Computed values

Within optB88-vdW//rev-vdW-DF2, Mo(N(CH3)2)4* dissociation to Mo(CH3NCH2)(N(CH3)2)3* + H* on the Mo(110) slab with a pre-existing C adlayer of 9.1 atoms per nm² (in-plane cell area 1.75 nm²) (remark: this method puts whole depositions too far uphill; the surface itself rearranges; the layer rearranges into a lower form than its reference; it may split as it lands; the layer has a lower arrangement that the search missed; may include a further rebuilding of the surface) is found to have a ΔEr (each adsorbed species calculated separately) of -0.72 eV. the reaction HCHO* → HCO* + H* on Mo/Si-terminated tetragonal MoSi2(110) was studied in r2SCAN+rVV10//rev-vdW-DF2 (remark: not checked against measurements), where its ΔEr (each adsorbed species calculated separately) equals 0.11 eV. The reaction O-H* + Zr(NMe2)4 → O-Zr(NMe2)3* + HNMe2 (Zr(NMe2)4 = tetrakis(dimethylamido)zirconium) at a full inhibitor layer of acetic acid (bound by AcOH + OH* → C2H3O2* + H2O; 3.4 per nm²), less one molecule per cell, on amorphous SiO2 surface with an OH density of 4.1 nm⁻² (A = 1.45 nm² per cell) was studied in ωB97M-V//r2SCAN+rVV10 (remark: not checked against measurements; one patch of a glass that a learned potential made; the slab has a lower form), where its E(adsorbed products) − E(separated reactants) equals -2.59 eV and its E(separated products) − E(separated reactants) equals -1.54 eV. RuO3* → RuO2* + O* on Ru(10-11) was studied in optB88-vdW//rev-vdW-DF2 (remark: this method puts whole depositions too far uphill), where its ΔEr (each adsorbed species calculated separately) equals -1.31 eV.